Simulation summary

Formula, Case, Method, Remark, Log10 of the uptake rate on Mo(110) over that on InGaZnO4 (250 °C), Log10 of the uptake rate on Mo(110) over that on InGaZnO4 (400 °C), Log10 of the uptake rate on Mo(110) over that on InGaZnO4 (550 °C)
bare Mo(110) versus amorphous InGaZnO4 with 6.9 OH per nm², "initial uptake of MoF6 with no inhibitor, precursor at 10 Pa", transition-state theory on optB88-vdW//r2SCAN+rVV10 (no better than guessing on published processes), "r2SCAN+rVV10 missed its lab check on sticking probabilities; first steps on ideal surfaces, not a film's selectivity; one patch of a glass that a learned potential made; the slab has a lower form; this approach missed its lab check on selectivity; uptake on Mo(110) may be too high", 0.0, 0.0, 0.0